Computed values

wurtzite GaN (P63mc), Si on Ga's site next to a vacancy of Ga, charge 0, spin 1, about C1 symmetry, nucleus: Ga with 4 N at 1.93 to 1.95 Å, 3.89 Å from the atom with the most spin, mean of 2 alike
functional: HSE06
remark: the ground state is unsure; the isotropic part lacks core polarization
Fermi contact term for ⁶⁹Ga: -50.6 MHz
b(⁶⁹Ga) (axial hf term, A∥ = a + 2b): 0.44 MHz

InGaZnO4 (P2/m), Al on Zn's site next to interstitial O, Ga and Zn ordered in rows, charge 0, spin 1/2, about C1 symmetry, nucleus: Ga with 5 O at 1.82 to 2.18 Å, 1.82 Å from the atom with the most spin
functional: HSE06
remark: this charge is never the stable one; the isotropic part lacks core polarization
Fermi contact term for ⁶⁹Ga: -67.4 MHz
b(⁶⁹Ga) (axial hf term, A∥ = a + 2b): 1.25 MHz

β-Ga2O3 (C2/m), Cu on Ga's site, charge -1, spin 1/2, on the Ga site with 6 O at a mean 2.00 Å, about C1 symmetry, nucleus: Ga with 4 O at 1.82 to 1.88 Å, 3.32 Å from the atom with the most spin, mean of 2 alike
functional: r2SCAN on HSE06 geometries
remark: the isotropic part lacks core polarization; in a test radical the isotropic part was over 25% off the all-electron value
Fermi contact term for ⁶⁹Ga: 16.0 MHz
b(⁶⁹Ga) (axial hf term, A∥ = a + 2b): 1.98 MHz